Simulation summary

## orthorhombic CaGe (Cmcm)
r²SCAN results
V/N: 24.6 Å^3/atom